Calculated properties

Formula; Symmetry; System; Theory; Result
ScTiCu4Al2 (110) surface; #141; film 6.4 angstroms in thickness; PBEsol; work function 4.10 eV
Ga4Al2N5P; #8; Vac_{N}^{0} defect (site 4 of 5), 36-atom supercell, elemental reference states; r2SCAN+D4; formation energy 4.53 eV
La2AgCu; #31; Pt_{Ag} defect, on 1 of 8 sublattice sites; MACE-MPA-0 (machine-learned potential); substitution energy -2.12 eV
BaGa2Ge2; #164; -; BLYP; formation energy -0.34 eV/atom